{"formula": "tin disulfide", "sg": "P-3m1, no. 164", "case": "1T polytype, pulled in tension in the [10-10] direction, other stresses relaxed", "xc": "r2SCAN+rVV10", "remark": "past the first instability in r2SCAN+rVV10", "min. Sn-S distance at max. stress (neighbors defined at zero strain) [Å]": 2.53, "d_max(Sn–S) at peak stress over pairs that are neighbors at zero strain [Å]": 2.93}